| Compound | Space group | Case | Theory | Remark | Work function [eV] |
|---|---|---|---|---|---|
| Au$_2$Cu | No. 139 | (001)-oriented surface, film thickness 11.0 Å | r²SCAN+SOC | doubtful | 5.05 |